dangling bond on a germanium atom with two Ge and one O nearest neighbors, in the vicinity of the Al<sub>2</sub>O<sub>3</sub>/Ge(001) interface, 0.3 Å into the Ge from interface 2, the lower (001) face of Ge against Al2O3, total charge 0, reaction: Ge-H + HF → Ge-F + H2 by r2SCAN (remark: one path at one site in one model; not checked against measurements) -> transition-state energy relative to the isolated neutral passivated site and gas-phase HF 1.39 eV, E(separated products) − E(separated reactants) -0.08 eV
Si dangling bond (Si₂Ge back-bonds) near the interface of SiO<sub>2</sub> with Si<sub>0.5</sub>Ge<sub>0.5</sub>(001) strained to the Si lattice, 0.8 Å into the Si0.5Ge0.5 from interface 2, total charge 0, reaction: Si-H + HF → Si-F + H2 by r²SCAN+rVV10 (remark: one path at one site in one model; not checked against measurements) -> transition-state energy relative to the isolated neutral passivated site and gas-phase HF 1.21 eV, final-state energy relative to the isolated neutral passivated site and gas-phase HF -0.52 eV, E(separated products) − E(separated reactants) -0.99 eV